First-principles data

PBE+U predicts that BaSrTiSnO₆ (No. 216) (remark: doubtful: the cell and its end members may not have kept one structure) has a ΔH_mix relative to Ba₂TiSnO₆ (Fm-3m) and Sr₂TiSnO₆ (Fm-3m) of 5.141 meV atom⁻¹.